Simulation summary

CrTiN2 (Cm); OFR2; net spin moment: 0.0 μ_B/atom